r²SCAN+SOC run on AgCuSb in P4/nmm, (001) surface, 12.6 Å film (remark: doubtful) finished: density of states within about 0.2 eV of the Fermi level = 0.446 states/eV per atom